Computed values

Within PBEsol, a nitrogen atom occupying an oxygen lattice site in wurtzite BeO (P6<sub>3</sub>mc, No. 186) (charge-neutral, 1 unpaired spin) is found to have a d(N–Be) for the 3 closest Be atoms of 1.64 Å, a k<sub>stretch</sub>(N–Be) for the 3 nearest Be atoms of 9.2 eV/Å², an interatomic distance r(N–Be) to the 4th closest Be atom of 1.87 Å and a spring constant along the line from nitrogen to the 4th closest beryllium atom of 1.0 eV/Å².